{"formula": "amorphous HfO2 surface with an OH density of 6.7 nm⁻²", "case": "reaction O-H* + ZrCp(NMe2)3 → O-Zr(C5H5)(NMe2)2* + HNMe2 (ZrCp(NMe2)3 = (cyclopentadienyl)tris(dimethylamido)zirconium) at a full inhibitor layer of butanethiol (bound by BuSH + OH* → C4H9S* + H2O; 3.3 per nm²), less one molecule per cell,, 1.19 nm² cell, gas at 10 Pa", "xc": "transition-state theory on rev-vdW-DF2//r²SCAN+rVV10", "remark": "not checked against measurements; an unconfirmed saddle; one patch of a glass that a learned potential made; the separated products may be too high; with estimated vibrations", "log10 of the net rate per site in s⁻¹ at 150 °C, ignoring competing reactions": 0.2, "log10 of the net rate per site in s⁻¹ at 250 °C, ignoring competing reactions": -0.8, "log10 of the net rate per site in s⁻¹ at 350 °C, ignoring competing reactions": -1.4}
{"formula": "bare Cu(111)", "case": "reaction Ru(tmm)(CO)3 → Ru(tmm)(CO)2* + CO* (Ru(tmm)(CO)3 = tricarbonyl(trimethylenemethane)ruthenium), 0.88 nm² cell", "xc": "RPBE//r²SCAN+rVV10", "remark": "r2SCAN+rVV10 missed its lab check on barriers; a lower, reacted state exists; an approximate top, which may be no true saddle", "activation barrier relative to the adsorbed state [eV]": 0.25}
{"formula": "clean TiN(100)", "case": "reaction MoCl5 → MoCl4* + Cl* at a full inhibitor layer of 1,2-ethanedithiol (bound by ethanedithiol → C2H5S2* + ½ H2; 3.4 per nm²), 1.78 nm² cell", "xc": "r²SCAN+rVV10", "remark": "not checked against measurements; other bonds change too; the inhibitors move aside, over an unknown barrier; the reference layer relaxed to a lower form", "adsorbed-product state energy with respect to the isolated reactants [eV]": -3.18}
{"formula": "amorphous SiO2 with 4.1 OH per nm²", "case": "reaction O-H* + Y(MeCp)3 → O-Y(MeCp)2* + MeCpH (Y(MeCp)3 = tris(methylcyclopentadienyl)yttrium), 1.45 nm² cell", "xc": "optB88-vdW//r²SCAN+rVV10", "remark": "r2SCAN+rVV10 missed its lab check on barriers; one patch of a glass that a learned potential made; the slab has a lower form", "activation barrier relative to the adsorbed state [eV]": 0.61, "transition-state energy relative to the separated reactants [eV]": -1.13}
{"formula": "clean W(110) surface", "case": "MoF6 adsorbed on a full inhibitor layer of (dimethylamino)trimethylsilane (bound by SiMe3(NMe2) → SiC5H14N* + ½ H2; 2.0 per nm²), 1.48 nm² cell", "xc": "transition-state theory on optB88-vdW//r²SCAN+rVV10", "remark": "not checked against measurements; with estimated vibrations", "activation energy for molecular desorption from the Arrhenius equation at 400 °C [eV]": 2.01, "log10 of the molecular desorption rate constant in s⁻¹ at 250 °C": -2.8, "log10 of the molecular desorption rate constant in s⁻¹ at 400 °C": 1.5, "log10 of the molecular desorption rate constant in s⁻¹ at 550 °C": 4.3}
{"formula": "amorphous-like RuO2 layer on Ru(0001) with 3.8 surface OH per nm² (modelling Ru's native oxide)", "case": "reaction O-H* + HfCpCl3 → O-Hf(C5H5)Cl2* + HCl (HfCpCl3 = trichloro(cyclopentadienyl)hafnium), 1.57 nm² cell, gas at 10 Pa", "xc": "transition-state theory on r²SCAN+rVV10", "remark": "this method missed its lab check on sticking probabilities; a higher saddle may lie on the way; a structure isn't fully relaxed; includes a change of the surface's moments; one patch of a glass that a learned potential made; other bonds change too; with estimated vibrations", "log10 of the net rate per site in s⁻¹ at 150 °C, ignoring competing reactions": -5.7, "log10 of the net rate per site in s⁻¹ at 250 °C, ignoring competing reactions": -2.1, "log10 of the net rate per site in s⁻¹ at 350 °C, ignoring competing reactions": 0.4, "log10 of the net rate per site in s⁻¹ at 450 °C, ignoring competing reactions": 2.1}
{"formula": "bare Ru(0001)", "case": "bis(acetylacetonato)dicarbonylruthenium adsorbed on a full inhibitor layer of acetic acid (bound by AcOH → C2H3O2* + ½ H2; 7.6 per nm²), 1.57 nm² cell", "xc": "transition-state theory on optB88-vdW//r²SCAN+rVV10", "remark": "not checked against measurements; with estimated vibrations", "log10 of the molecular desorption rate constant in s⁻¹ at 150 °C": 11.6, "log10 of the molecular desorption rate constant in s⁻¹ at 250 °C": 13.0}
{"formula": "bare cubic TaN(100), distorted", "case": "reaction butanal → C4H7O* + H* (by C-H scission, with the H going to the surface's N), 1.54 nm² cell", "xc": "r²SCAN+rVV10", "remark": "this method missed its lab check on barriers; a bond of the adsorbed molecule is much longer than in the gas; its electronic state is in doubt; the ideal slab's distortion is peculiar to this cell", "activation barrier relative to the adsorbed state [eV]": 1.17}
{"formula": "amorphous MoO3 with 4.1 OH per nm² (a model of molybdenum's native oxide), carrying the product of O-H* + MoCl5 → O-MoCl4* + HCl (with that O pulled off the surface)", "case": "reaction MoOCl4* + H2 → MoHCl4(OH)*, 1.46 nm² cell", "xc": "rev-vdW-DF2//r²SCAN+rVV10", "remark": "not checked against measurements; from a constrained structure, not a true saddle; one patch of a glass that a learned potential made; the precursor's own reaction is doubtful", "transition-state energy relative to the separated reactants [eV]": 2.09}
{"formula": "amorphous Al2O3 surface with an OH density of 7.2 nm⁻²", "case": "trimethylindium adsorbed on a full inhibitor layer of aniline (bound by aniline + OH* → C6H6N* + H2O; 4.5 per nm²), 1.11 nm² cell", "xc": "transition-state theory on HSE06-D3(BJ)//r²SCAN+rVV10", "remark": "not checked against measurements; one patch of a glass that a learned potential made; the slab has a lower form; with estimated vibrations", "activation energy for molecular desorption from the Arrhenius equation at 250 °C [eV]": 0.42, "log10 of the molecular desorption rate constant in s⁻¹ at 150 °C": 11.3, "log10 of the molecular desorption rate constant in s⁻¹ at 250 °C": 12.3, "log10 of the molecular desorption rate constant in s⁻¹ at 350 °C": 12.9}
{"formula": "(2×1)-reconstructed Si(100) with each dimer capped by one NH2 and one H (NH2 groups all on the same side of the row)", "case": "reaction Si-H* + Hf(NEtMe)4 → Si-Hf(NEtMe)3* + HNEtMe (Hf(NEtMe)4 = tetrakis(ethylmethylamido)hafnium), 1.18 nm² cell, gas at 10 Pa", "xc": "transition-state theory on r²SCAN+rVV10", "remark": "this method missed its lab check on sticking probabilities; a lower path may exist; crowded by its periodic images; with estimated vibrations", "log10 of the net rate per site in s⁻¹ at 150 °C, ignoring competing reactions": -6.6, "log10 of the net rate per site in s⁻¹ at 250 °C, ignoring competing reactions": -6.4, "log10 of the net rate per site in s⁻¹ at 350 °C, ignoring competing reactions": -6.2, "log10 of the net rate per site in s⁻¹ at 450 °C, ignoring competing reactions": -6.0}
{"formula": "OH-covered wurtzite CoO(0001) (5.7 bridging OH/nm²) as a model for the native oxide on Co", "case": "HfCl4 adsorbed on a full inhibitor layer of butylphosphonic acid (bound by BuPO3H2 → PC4H10O3* + H*; 2.8 per nm²), 1.40 nm² cell, gas at 10 Pa", "xc": "transition-state theory on HSE06-D3(BJ)//r²SCAN+rVV10", "remark": "not checked against measurements; it binds more strongly between the inhibitors; with estimated vibrations", "common logarithm of the fraction of sites occupied by the intact molecule at equilibrium at 250 °C, disregarding reactions": 0.0}
{"formula": "β-Si3N4(0001) with 6.0 OH and 6.0 NH per nm², carrying the product of Mo(cht)(CO)3 → Mo(cht)(CO)2* + CO", "case": "reaction Mo(cht)(CO)2* + H2 → Mo(cht)(CO)(H2)* + CO, 1.50 nm² cell", "xc": "optB88-vdW//r²SCAN+rVV10", "remark": "not checked against measurements; the precursor's own reaction is doubtful; the slab has a lower form", "adsorbed-product state energy with respect to the isolated reactants [eV]": 1.40, "E(separated products) − E(separated reactants) [eV]": 1.50, "reaction energy for desorption of the gaseous product [eV]": 0.10}
{"formula": "bare Mo(110)", "case": "reaction C3H9Si* → CH3* + C2H6Si* at a full inhibitor layer of (diethylamino)trimethylsilane (bound by SiMe3(NEt2) → C4H10N* + SiC3H9*; 1.3 per nm²), 1.54 nm² cell", "xc": "transition-state theory on optB88-vdW//r²SCAN+rVV10", "remark": "r2SCAN+rVV10 missed its lab check on layers' densities and losses; faster ways of decomposing weren't searched; the product can fall back, so it assumes a further step that takes 1 s; the products may lie far above their lowest places; with estimated vibrations", "log10 of the net rate per site in s⁻¹ at 150 °C, ignoring competing reactions": -0.5, "log10 of the net rate per site in s⁻¹ at 250 °C, ignoring competing reactions": -0.5, "log10 of the net rate per site in s⁻¹ at 350 °C, ignoring competing reactions": -0.5, "log10 of the net rate per site in s⁻¹ at 450 °C, ignoring competing reactions": -0.5}
{"formula": "H/Si0.5Ge0.5(100)-(2×1) (two H per dimer, one on each atom)", "case": "Si3H8 adsorbed, 1.22 nm² cell, gas at 10 Pa", "xc": "transition-state theory on rev-vdW-DF2//r²SCAN+rVV10", "remark": "not checked against measurements; one random arrangement of the alloy", "common logarithm of the fraction of sites occupied by the intact molecule at equilibrium at 250 °C, disregarding reactions": -9.3}
{"formula": "product state of O-H* + Mo(PhEt)2 → O-Mo(PhEt)(PhEt·H)* on a-TiO2 at 4.1 OH nm⁻²", "case": "reaction Mo(PhEt)(PhEt·H)* + H2 → Mo(PhEt·H)(H2)* + PhEt (with the co-reactant's H-H bond parted), 1.46 nm² cell, gas at 10 Pa", "xc": "transition-state theory on optB88-vdW//r²SCAN+rVV10", "remark": "not checked against measurements; a higher saddle may lie on the way; a lower path may exist; an unconfirmed saddle; from a constrained structure, not a true saddle; its electronic state is in doubt; one patch of a glass that a learned potential made; the precursor's own reaction is doubtful", "log10(k/s⁻¹) from the adsorbed state at 250 °C": -1.7}
{"formula": "clean Ta(110) surface", "case": "reaction MoCl5 → MoCl4* + Cl* at a full inhibitor layer of aniline (bound by aniline → C6H6N* + ½ H2; 2.4 per nm²), 1.23 nm² cell, gas at 10 Pa", "xc": "transition-state theory on optB88-vdW//r²SCAN+rVV10", "remark": "not checked against measurements; the adsorbed precursor is ionized, so this holds only at about one per cell; with estimated vibrations", "log10(r_fwd / s⁻¹) per site at 400 °C, reverse reaction neglected": 4.1}
{"formula": "clean Pt(111) surface", "case": "tetrakis(dimethylamido)hafnium adsorbed on a full inhibitor layer of butylphosphonic acid (bound by BuPO3H2 → PC4H10O3* + ½ H2; 4.8 per nm²), 1.67 nm² cell", "xc": "transition-state theory on optB88-vdW//r²SCAN+rVV10", "remark": "not checked against measurements; with estimated vibrations", "activation energy for molecular desorption from the Arrhenius equation at 250 °C [eV]": 1.40, "log10 of the molecular desorption rate constant in s⁻¹ at 150 °C": 6.3, "log10 of the molecular desorption rate constant in s⁻¹ at 250 °C": 9.5, "log10 of the molecular desorption rate constant in s⁻¹ at 350 °C": 11.6}
{"formula": "AlN(0001), with NH2 on three in four of the top Al atoms and NH3 on the rest, carrying the product of Ru(chd)(CO)3 → Ru(chd)(CO)2* + CO", "case": "reaction Ru(chd)(CO)2* + H2 → Ru(chd)(CO)(H2)* + CO (with further changes of bonds), 1.00 nm² cell", "xc": "r²SCAN+rVV10", "remark": "not checked against measurements; a higher saddle may lie on the way; other bonds change too; the ligand could probably leave far faster unaided; the polar slab has an unscreened field; the reference surface relaxed to a lower form; the saddle may be that of another motion; the surface rearranged as it relaxed", "largest barrier from a minimum on the path itself [eV]": 2.64}